At the DFT (r2SCAN) level, the bound N–vacancy pair, with the vacancy on the Al site, in OsAl in Pm-3m, no. 221 (2 Al and 3 Os around N, one Os hop giving V_Os + Os_Al, vacancy E_f included, relative to N in N2(g) and removed Al in its elemental phase) (remark: not checked against measurements) shows a solution energy (without zero-point energy) of 3.44 eV and a solution energy (with zero-point energy) of 3.48 eV. According to DD-PBE0 on HSE06 geometries, the C_i defect in diamond cubic elemental silicon in Fd-3m, no. 227 (charge -1, spin 1/2, about Cs symmetry, nucleus: Si with 4 Si at 2.36 to 2.44 Å, 5.72 Å from the atom with the most spin) (remark: the isotropic part lacks core polarization) has an isotropic ²⁹Si hyperfine coupling a of -70.4 MHz and an axial ²⁹Si hyperfine coupling b (A∥ = a + 2b) of -3.62 MHz. According to scalar-relativistic r2SCAN, a single gas-phase pair of neutral Sr and Pt atoms (lowest electronic state found, positive when Pt carries the partial positive charge) has a dipole moment (0.8 Å apart) of -4.36 D, a dipole moment (0.9 Å apart) of -3.81 D, a dipole moment (1 Å apart) of -4.14 D, a dipole moment (1.1 Å apart) of -4.63 D, a dipole moment (1.2 Å apart) of -5.08 D and a dipole moment (1.3 Å apart) of -5.41 D. At the r2SCAN with semicore states level, a Zn atom (bonded to 4 O at 1.96 to 2.06 Å) in amorphous InGaZnO_x (In/Ga/Zn molar ratio 2/1/1) (defect-free quenched configuration #5) (remark: such values missed their lab check; a learned potential made the glass) shows a quadrupole coupling C_Q of ⁶⁷Zn of -12.8 MHz. According to optB88-vdW//r2SCAN+rVV10, the reaction Hf(OtBu)4 → C16H35HfO4* + H* (by C-H scission; Hf(OtBu)4 = tetrakis(tert-butoxo)hafnium) at a full inhibitor layer of bis(dimethylamino)dimethylsilane (bound by SiMe2(NMe2)2 → SiC4H12N* + C2H6N*; 1.3 per nm²), less one molecule per cell, on bare W(110) (1.48 nm² cell) (remark: not checked against measurements) has a transition-state energy (relative to the separated reactants) of -0.16 eV, a shift of the transition-state energy by the inhibitor (inhibited less uninhibited surface, each at its best site) of 2.20 eV and a reaction energy (from the separated reactants to the adsorbed products) of -1.44 eV. According to hybrid DFT (HSE06), interstitial O near the a-Al2O3/a-InGaZn4O7 interface (depth of 5.4 Å in amorphous Al2O3 from interface 2, 1 O neighbor(s) in charge state +2, 4 Al neighbor(s) in charge state -2) (remark: one site in one model; its depth differs with its charge; this method missed its lab check) has an isotropic O-17 hyperfine coupling of the atom with the most spin (charge state -1) of -50.3 MHz. According to r2SCAN on r2SCAN+rVV10 geometries, a slab model of the orthorhombic Pca21 HfO2 (111) surface (free-standing, 5 cation layers) (P ∥ c, 3 NH3(ads) per face, 45 Å² cell) (remark: not checked against measurements; sensitive to the arrangement of H) has a vacuum level at the polarization's positive face minus that at its negative face of -1.60 eV. According to DFT (r2SCAN), S at the Σ3 symmetric tilt boundary with (111) boundary plane and [1-10] tilt axis in fcc Cu (solute replacing Cu at the GB plane, 0.66 nm² of boundary per solute atom) (remark: this method missed its lab check) has a segregation energy from a substitutional site in bulk Cu (negative if bound) of -0.01 eV. According to hybrid DFT (HSE06), phosphorus occupying an indium lattice site near the interface of HfO2 on In-terminated InP(001) (3.6 Å into the InP from interface 1, the upper cation-terminated (001) face of InP against HfO2, at a site bonded to 4 P) (remark: one site in one model; its depth differs with its charge) has a net spin moment (charge state +2) of 0.00 μB, a length of the P atom's shortest bond, to O (charge state +2) of 1.636 Å and an intrinsic atomic orbital (IAO) charge of the P atom (charge state +2) of 0.57 e. At the ωB97M-V//ωB97X-D3(BJ) level, the Si(SiH3)⁺ + H + 2e⁻ channel in electron ionization of gaseous SiH3SiH (remark: not checked against measurements) shows a thermochemical threshold energy at 0 K of 10.72 eV. According to transition-state theory on rev-vdW-DF2//r2SCAN+rVV10, (cyclopentadienyl)trimethoxohafnium adsorbed on a-Al2O3 (7.2 OH/nm²) (surface cell area 1.11 nm², p = 10 Pa) (remark: not checked against measurements; one patch of a glass that a learned potential made; the slab has a lower form) has a log10 of the equilibrium fractional coverage by the intact molecule, ignoring reactions (250 °C) of -4.1. At the CCSD(T)//ωB97X-D3(BJ) level, the Ru(CO)⁺ + Cl + 2e⁻ channel in electron ionization of gaseous RuCl(CO) (remark: not checked against measurements; a ground state's spin is unsure) shows a thermochemical threshold energy at 0 K of 11.16 eV.